Computed values

NbSiSb (P4/nmm), (100) face, film thickness 3.6 Å / r2SCAN+SOC / work function: 4.4 eV
Hf$_{2}$Si (P$\bar{6}$2m), (10$\bar{1}$0) face, film thickness 12.5 Å / r2SCAN+SOC / work function: 3.9 eV
NdO2 (C2/m), (010) surface, 6.0 Å film / DFT-PBEsol / work function: 3.4 eV
Ta$_{3}$GeSi$_{5}$, (001)-oriented slab, film thickness ca. 13 Å, {0001} surface in the underlying hexagonal setting, Ga substitution at the outermost Si positions / WC / work function: 3.9 eV
LaPdNiSb$_{2}$ (P4/nmm), (100) face, film thickness 9.1 Å / r2SCAN+rVV10 / work function: 4.1 eV
Ir8Cu (I4/mmm), (110) surface, 5.7 Å film / DFT-PBEsol / work function: 5.5 eV
NaSr$_{3}$Sb$_{2}$H (Immm), (100) face, film thickness 7.1 Å / DFT-PBEsol / work function: 3.3 eV
PtAu$_{4}$Ag$_{4}$ (I4/mmm), (110) face, film thickness 12.1 Å / r2SCAN+D3(BJ)-ATM / work function: 4.7 eV